{"formula": "cubic SiW", "sg": "Pm-3m", "xc": "DFT-PBEsol", "bulk modulus B [GPa]": 250}
{"formula": "tetragonal AlCu₂", "sg": "I4/mmm", "xc": "DFT (LDA)", "mean density of states in a window of roughly ±0.2 eV centred on EF [states/eV per atom]": 0.234, "average band velocity magnitude at EF [10⁵ m/s]": 10.44}
{"formula": "cubic Pb₃S₄Sc", "sg": "Pm-3m", "xc": "DFT-PBEsol", "bulk modulus B [GPa]": 66}
{"formula": "3C-SiC", "sg": "F-43m", "case": "-1.2% biaxial strain in the (001) plane", "xc": "PET-OMAD-S (machine-learned potential)", "energy relative to the unstrained structure [meV atom⁻¹]": 3.868, "average of the two in-plane principal stresses (tension taken as positive) [GPa]": -5.069}
{"formula": "c-BN", "case": "(001) plane strained biaxially by -1%", "xc": "non-SCC DFTB (tight binding)", "CBM effective mass [mₑ]": 0.52}
{"formula": "monoclinic NbP₂", "sg": "C2/m", "xc": "DFT-PBEsol", "remark": "without LO-TO splitting", "ω_max(Γ) [cm^-1]": 436}
{"formula": "TiRhAl2", "sg": "P-6m2", "case": "on the lattice of TiAgAl2", "xc": "DFT (r2SCAN)", "mean density of states in a window of roughly ±0.2 eV centred on EF [states/eV per atom]": 0.797, "average band velocity magnitude at EF [10⁵ m/s]": 3.160, "Drude ħω_p (rms average over x, y and z) [eV]": 4.274, "basal-plane Drude plasma energy ħω_p [eV]": 4.730, "c-axis unscreened plasma energy [eV]": 3.171, "orientationally averaged ρλ figure of merit [10⁻¹⁶ Ω m²]": 10.91}
{"formula": "wurtzite SZn", "sg": "P6₃mc", "case": "(0001) plane strained biaxially by -2%", "xc": "DFT-PBE", "theoretical smallest direct gap [eV]": 2.294, "lab value": "unstrained SZn (2H, P63mc): band gap 3.91 eV (2 K, gap at Gamma)"}